Simulation summary

## Y4Sb2S3 in P-3m1, on the lattice of Bi4Sb2S3
r²SCAN+D3(BJ) results
remark: without LO-TO splitting
top optical phonon: 254 cm⁻¹

## Al1 Co1 Ti1 in I4mm, #107
HSE results
remark: without LO-TO splitting
top optical phonon: 368 cm⁻¹